rhombohedral Ag3TeS (R-3, no. 148)
functional: r²SCAN
colour CIELAB (L*): 63
colour CIELAB (a*): -2
colour CIELAB (b*): -6
colour CIELAB (C*): 6